First-principles data

Compound  Symmetry  System  Theory  Remark  Result
IrO2  P4_2/mnm  vacancy-assisted La migration, on Ir's site, paired with a vacancy of Ir, rich limits set by the pure elements or spontaneous vacancies, ignoring other compounds  RPBE on r²SCAN geometries  the same calculation in r2SCAN missed its lab check; a structure wasn't relaxed in its final electronic state; diffusion in real samples may be far faster  activation energy of diffusion with equilibrium vacancies, Ir-rich 5.51 eV; activation energy of diffusion with equilibrium vacancies, O-rich 3.69 eV
Ni2Al3  P-3m1  vacancy-assisted Au migration, on Ni's site, paired with a vacancy of Ni, rich limits set by the pure elements or spontaneous vacancies, ignoring other compounds  PBEsol on r²SCAN geometries  the same calculation in r2SCAN missed its lab check; the whole cell distorts, so it may depend on the cell's size; an upper bound; diffusion in real samples may be far faster  activation energy of diffusion with equilibrium vacancies, Ni-rich 4.65 eV; activation energy of diffusion with equilibrium vacancies, Al-rich 3.09 eV
RuSi  Pm-3m  Ga migration by the vacancy mechanism, on Si's site, paired with a vacancy of Si, rich limits set by the pure elements or spontaneous vacancies, ignoring other compounds  r²SCAN  this method missed its lab check; may not be converged with the cell's size; diffusion in real samples may be far faster  activation energy of diffusion with equilibrium vacancies, Ru-rich 2.03 eV; activation energy of diffusion with equilibrium vacancies, Si-rich 2.30 eV
Ru2Al3  I4/mmm  vacancy-assisted Ge migration, on Al's site, paired with a vacancy of Al, rich limits set by the pure elements or spontaneous vacancies, ignoring other compounds  RPBE on r²SCAN geometries  the same calculation in r2SCAN missed its lab check; an upper bound; diffusion in real samples may be far faster  activation energy of diffusion with equilibrium vacancies, Ru-rich 2.50 eV; activation energy of diffusion with equilibrium vacancies, Al-rich 3.62 eV